First-principles data

bare NiSi(010), in the setting Pnma, whose b is the shortest axis, surface Ni atom (bonded to 4 Si, and to N of the adsorbate; level with the adsorbate-free surface's top heavy atom) beside reacted NF3 (split into N (on Ni and Si) and 3 × F (on Si)), coverage 0.89 per nm²; RPBE ΔSCF on r2SCAN+rVV10 geometries (remark: its lab check passed, but had no case like this; the thin slab distorts; the surface is metastable, as it has a lower form; its calibration, in a metal, may not carry over; other products may be lower); binding energy of the Ni 2p3/2 photoemission line (zero at the Fermi level, calibrated using one measured line) 852.70 eV
bare NiAl (110) substrate, surface Ni atom (bonded to 6 Al and 4 Ni, and to Ga of the adsorbate; 0.2 Å below the adsorbate-free surface's top heavy atom; one of 2 alike) beside reacted GaMe3 (split into C2H6Ga (on Ni) and CH3 (on Al and Ni)), adsorption density 1.08 nm⁻²; r2SCAN ΔSCF on r2SCAN+rVV10 geometries (remark: its lab check passed, but had no case like this; other products may be lower); binding energy of the Ni 2p3/2 photoemission line (zero at the Fermi level, calibrated using one measured line) 852.85 eV; XPS chemical shift of Ni 2p3/2 from the substrate component -0.03 eV; Ni 2p3/2 CLS in the initial-state approximation, relative to the substrate peak -0.08 eV; final-state relaxation term in BE(Ni 2p3/2) − BE(substrate Ni 2p3/2) 0.05 eV